First-principles data

According to SevenNet-0 (machine-learned potential), tetragonal InNa2 in I4/mcm, No. 140 has an E_f of -0.09 eV atom⁻¹.
According to PBE, trigonal BaGaHSn in P3m1, No. 156 has a cell volume per atom of 24.7 Å³ per atom.
According to PBEsol, MoCo2Al in P4/mmm has a product of resistivity and electron mean free path, averaged over directions of 12.73 10⁻¹⁶ Ω m², an ab-plane ρ × λ of 12.24 10⁻¹⁶ Ω m², a c-axis resistivity–mean free path product of 13.85 10⁻¹⁶ Ω m², a Hill-averaged Poisson ratio of 0.246, a speed of sound (longitudinal, polycrystalline) of 7.131 km s⁻¹ and a S-wave velocity of the polycrystalline material of 4.137 km s⁻¹.
In the lab, In0.5Al0.5P (alloy, F-43m) shows an electron mobility of 400 cm²/(V s) (1e+17 carriers per cm³, 300 K, n-type, Se-doped). At the PBEsol on HSE06 bands with spin–orbit coupling level, trigonal ordered In0.5Al0.5P in P3m1, No. 156 (+0.8% equibiaxial strain in (0001)) shows a 300 K electron mobility averaged over x, y and z of 128.9 cm2/V·s, a μn (∥ strain plane, avg., 300 K) of 137.3 cm2/V·s, a cross-plane electron mobility (normal to the strained plane, 300 K) of 112.2 cm2/V·s, a directionally averaged hole mobility at 300 K of 135.9 cm2/V·s, a ⟨μh⟩ in the strained plane (300 K) of 166.2 cm2/V·s and a μh,⊥ (⊥ to strained plane, T = 300 K) of 75.32 cm2/V·s.